DFT results

ordered Hg₀.₅Zn₀.₅Te (P3m1, No. 156) | Stillinger-Weber (force field) | lowest ω_opt(Γ) (< 0 if imaginary): 45.27 cm⁻¹
As₅K₃O₉ (P31m, No. 157) | GGA-PBEsol | lowest ω_opt(Γ) (< 0 if imaginary): 34.03 cm⁻¹ | average high-frequency dielectric constant: 3.064 | zero-frequency electronic refractive index (directional average): 1.750 | extraordinary minus ordinary refractive index: -0.223
HfZrO4 (P-4m2), -1.5% biaxial strain in the (001) plane | PET-OMat-S (machine-learned potential) | lowest ω_opt(Γ) (< 0 if imaginary): 94.84 cm⁻¹
TaNbN2 (P3m1) | SevenNet-0 (machine-learned potential) | lowest ω_opt(Γ) (< 0 if imaginary): 66.22 cm⁻¹
AsLiPb (P4₂/mmc, No. 131) | GGA-PBEsol | lowest ω_opt(Γ) (< 0 if imaginary): -137.9 cm⁻¹
Sb2Se2Te, sheet, +1.5% biaxial strain in its plane | r²SCAN | lowest ω_opt(Γ) (< 0 if imaginary): 29.74 cm⁻¹
tungsten trioxide (Pm3̄m, No. 221) | r²SCAN | lowest ω_opt(Γ) (< 0 if imaginary): -322.8 cm⁻¹
gallium (Cmce, No. 64), +1.2% biaxial strain in the (100) plane | GGA-PBE | lowest ω_opt(Γ) (< 0 if imaginary): 73.54 cm⁻¹